First-principles data

MACE-MPA-0 (machine-learned potential) run on CrSiTe3, iron incorporated on the chromium sublattice (FeCr) in a sheet, sublattice concentration 1/6 finished: substitution energy = 0.81 eV
PET-OMat-S (machine-learned potential) run on Ru2YSi2 (I4/mmm, no. 139), lanthanum incorporated on the yttrium sublattice (LaY), sublattice concentration 1/5 finished: substitution energy = 0.21 eV
DFT (PBE) run on InAlPAs (R3m), Se substituting for As, 1 in 7 (remark: doubtful: it includes the strain energy of another functional's geometry) finished: substitution energy = 0.41 eV
PET-OMat-S (machine-learned potential) run on Pa3Sb4 (I-43d), La substituting for Pa, 1 in 12 finished: substitution energy = -1.43 eV